First-principles data

At the QSGW with the vertex level, Ag3PSe4 (#31) shows a fundamental gap from vertex-corrected quasiparticle self-consistent GW of 1.71 eV and a minimum direct band gap from QSGW with vertex corrections of 1.87 eV.

At the QSGW with the vertex level, Ag2CdSiSeS3 (#8) shows a fundamental gap from vertex-corrected quasiparticle self-consistent GW of 2.30 eV and a minimum direct band gap from QSGW with vertex corrections of 2.44 eV.

At the QSGW with the vertex level, Sr2AuSb (Fm-3m) shows a fundamental gap from vertex-corrected quasiparticle self-consistent GW of 1.05 eV and a minimum direct band gap from QSGW with vertex corrections of 1.18 eV.

According to QSGW with the vertex, RbAuTe (Pmma) has a fundamental gap from vertex-corrected quasiparticle self-consistent GW of 2.34 eV and a minimum direct band gap from QSGW with vertex corrections of 2.37 eV.

At the QSGW with the vertex level, half-Heusler VRuSb shows a fundamental gap from vertex-corrected quasiparticle self-consistent GW of 0.43 eV and a minimum direct band gap from QSGW with vertex corrections of 1.22 eV.

At the QSGW with the vertex level, magnesium cyanamide (#166) shows a fundamental gap from vertex-corrected quasiparticle self-consistent GW of 7.08 eV and a minimum direct band gap from QSGW with vertex corrections of 7.63 eV.

At the QSGW with the vertex level, Na3LaO3 (Pm-3m) shows a fundamental gap from vertex-corrected quasiparticle self-consistent GW of 4.03 eV and a minimum direct band gap from QSGW with vertex corrections of 4.03 eV.

According to QSGW with the vertex, Cs2CdSnTe4 (I-42m) has a fundamental gap from vertex-corrected quasiparticle self-consistent GW of 2.12 eV and a minimum direct band gap from QSGW with vertex corrections of 2.61 eV.